DFT results

crystal & space group & case & method & result \\
\hline
cubic PdPtMg$_{2}$ & Fm$\bar{3}$m & +1% uniaxial strain parallel to [111] & r2SCAN & density of states N(E) averaged over approximately E$_{F}$ ± 0.2 eV 0.346 states/eV per atom; Fermi velocity averaged over the Fermi surface 8.124 10⁵ m/s; E$_{strain}$ 0.870 meV/atom; tension-positive uniaxial stress 1.806 GPa \\
hexagonal Co$_{3}$Al & P$\bar{6}$m2 & lattice fixed to that of FeCo$_{3}$ & WC & density of states N(E) averaged over approximately E$_{F}$ ± 0.2 eV 0.775 states/eV per atom; Fermi velocity averaged over the Fermi surface 2.883 10⁵ m/s; near-E$_{F}$ spin polarization -42.42 %; largest local magnetic moment (spin contribution) 1.660 μ_B \\
orthorhombic Sn$_{2}$Ni$_{5}$Pd & Pmm2 & shear strain of +6.75% between the [100] and [010] directions & PBE & density of states N(E) averaged over approximately E$_{F}$ ± 0.2 eV 0.655 states/eV per atom; E$_{strain}$ 11.80 meV/atom; shear stress component 3.981 GPa \\
hexagonal RuMo & P$\bar{6}$m2 & under biaxial strain of +1.2% in the (0001) plane & PBEsol & density of states N(E) averaged over approximately E$_{F}$ ± 0.2 eV 0.968 states/eV per atom; Fermi velocity averaged over the Fermi surface 4.770 10⁵ m/s; E$_{strain}$ 7.947 meV/atom; average in-plane normal stress (+ tensile, − compressive) 6.692 GPa \\
monoclinic NiPt$_{2}$CoGe$_{4}$ & Pm & - & LDA & density of states N(E) averaged over approximately E$_{F}$ ± 0.2 eV 0.385 states/eV per atom \\
tetragonal Fe$_{3}$Mn & P4/mmm & under biaxial strain of +1% in the (100) plane & optB88-vdW & density of states N(E) averaged over approximately E$_{F}$ ± 0.2 eV 1.030 states/eV per atom; Fermi velocity averaged over the Fermi surface 2.497 10⁵ m/s; near-E$_{F}$ spin polarization 40.64 %; largest local magnetic moment (spin contribution) 2.245 μ_B \\
ZrSnSe3Te & - & sheet, +1.5% biaxial strain in its plane & PBEsol & density of states N(E) averaged over approximately E$_{F}$ ± 0.2 eV 0.181 states/eV per atom; E$_{strain}$ 3.999 meV/atom; mean in-plane 2D stress (positive = tensile) 0.998 N/m \\
orthorhombic AlNi$_{2}$As & Pmn2$_{1}$ & under biaxial strain of +1.6% in the (001) plane & PBE & density of states N(E) averaged over approximately E$_{F}$ ± 0.2 eV 0.320 states/eV per atom; E$_{strain}$ 4.038 meV/atom; average in-plane normal stress (+ tensile, − compressive) 2.916 GPa \\
tetragonal Mo$_{2}$Ta$_{2}$CN$_{3}$ & P4/mmm & at p = 8 GPa & LAK & density of states N(E) averaged over approximately E$_{F}$ ± 0.2 eV 0.566 states/eV per atom \\
tetragonal Zn$_{3}$CdSeTe$_{3}$ & P4/mmm & - & LDA & density of states N(E) averaged over approximately E$_{F}$ ± 0.2 eV 0.476 states/eV per atom \\
hexagonal ReMoS$_{4}$ & P$\bar{6}$m2 & - & revPBE & density of states N(E) averaged over approximately E$_{F}$ ± 0.2 eV 0.612 states/eV per atom \\
trigonal MoTaSSe$_{3}$ & P3m1 & - & PBE & density of states N(E) averaged over approximately E$_{F}$ ± 0.2 eV 0.431 states/eV per atom \\
rock salt titanium mononitride & - & +1.5% biaxial strain parallel to (110), zero out-of-plane strain & r2SCAN & density of states N(E) averaged over approximately E$_{F}$ ± 0.2 eV 0.423 states/eV per atom; Fermi velocity averaged over the Fermi surface 7.133 10⁵ m/s \\
trigonal RePtSe$_{4}$ & P3m1 & - & rev-vdW-DF2 & density of states N(E) averaged over approximately E$_{F}$ ± 0.2 eV 0.549 states/eV per atom; near-E$_{F}$ spin polarization 77.53 %; largest local magnetic moment (spin contribution) 0.847 μ_B \\
monoclinic SnTiS$_{2}$Se$_{2}$ & P2/m & -3% biaxial strain parallel to (100), zero out-of-plane strain & optB88-vdW & density of states N(E) averaged over approximately E$_{F}$ ± 0.2 eV 0.244 states/eV per atom; E$_{strain}$ 19.53 meV/atom; average in-plane normal stress (+ tensile, − compressive) -4.735 GPa \\
tetragonal CuCoTi$_{2}$ & P4/mmm & - & vdW-DF-C09 & density of states N(E) averaged over approximately E$_{F}$ ± 0.2 eV 1.291 states/eV per atom; Fermi velocity averaged over the Fermi surface 2.379 10⁵ m/s; largest local magnetic moment (spin contribution) 0.001 μ_B \\
tetragonal RhLaGe$_{3}$ & I4mm & under biaxial strain of -1% in the (001) plane & MS2 & density of states N(E) averaged over approximately E$_{F}$ ± 0.2 eV 0.312 states/eV per atom \\
tetragonal FeLaSi & P4/nmm & -4.5% uniaxial strain parallel to [001] & PBEsol & density of states N(E) averaged over approximately E$_{F}$ ± 0.2 eV 0.850 states/eV per atom; E$_{strain}$ 8.654 meV/atom; tension-positive uniaxial stress -3.509 GPa \\
trigonal PbHgSTe & P3m1 & - & PBE+D3(BJ) & density of states N(E) averaged over approximately E$_{F}$ ± 0.2 eV 0.050 states/eV per atom \\
tetragonal Fe$_{2}$Sb & P4/nmm & - & PBEsol & density of states N(E) averaged over approximately E$_{F}$ ± 0.2 eV 0.819 states/eV per atom; near-E$_{F}$ spin polarization -31.77 %; largest local magnetic moment (spin contribution) 2.500 μ_B \\
rock salt tin antimonide & Fm$\bar{3}$m & -1% uniaxial strain parallel to [001] & PBEsol & density of states N(E) averaged over approximately E$_{F}$ ± 0.2 eV 0.441 states/eV per atom; Fermi velocity averaged over the Fermi surface 13.63 10⁵ m/s; E$_{strain}$ 1.335 meV/atom; tension-positive uniaxial stress -1.516 GPa \\
tetragonal SnCuTlN$_{2}$ & P$\bar{4}$m2 & - & BLYP & density of states N(E) averaged over approximately E$_{F}$ ± 0.2 eV 0.493 states/eV per atom \\
orthorhombic ordered TiSi$_{0.5}$Ge$_{0.5}$ & Pmmm & - & PBE+SOC & density of states N(E) averaged over approximately E$_{F}$ ± 0.2 eV 0.576 states/eV per atom \\
monoclinic SnZrS$_{4}$ & C2/m & - & PBE+D3(BJ) & density of states N(E) averaged over approximately E$_{F}$ ± 0.2 eV 0.088 states/eV per atom \\